Computed values

With PBEsol, we obtain for LiMgPdSb (F-43m, No. 216) a magnetic moment of 0.00 μ_B/atom.